DFT results

crystal	space group	case	functional	result
ScHO	R-3m	-	r²SCAN	density ρ 3.40 g/cc
KNaTeO3	R3	-	r²SCAN+rVV10	density ρ 3.83 g/cc; formation energy with respect to competing phases 64 meV per atom; crystal binding energy relative to isolated atoms 3.79 eV/atom
Ca2AcCu3O6	C2/m	-	r²SCAN+rVV10, for the best-conducting or the mean polarisation	ħω at interband Im ε = 1 (best-conducting or mean polarization) 2.27 eV; lowest plasmon energy (best-conducting or mean polarization) 1.97 eV
K3Pb3Sn2SiH3	P31m	-	r²SCAN+rVV10	density ρ 5.11 g/cc; formation energy with respect to competing phases 73 meV per atom; crystal binding energy relative to isolated atoms 2.73 eV/atom
Li7Lu2Ir3	P4/mmm	-	r²SCAN, from the optical spectrum	plasma frequency ωp of the free electrons 4.89 eV
In2GeF6	P-3m1	-	r²SCAN	volume per atom 15.9 Å3/atom
ordered In0.5Ga0.5Se	Cm	-	rev-vdW-DF2	density ρ 5.63 g/cc
KIrTe2	R-3m	temperature: 300	PET-OMat, anharmonic (SCPH), static frequency at 300 K, on a structure that the potential relaxed and DFT didn't	static ω(Γ) of the lowest optical branch at T = 300 K (SCPH, MLIP) 75 cm-1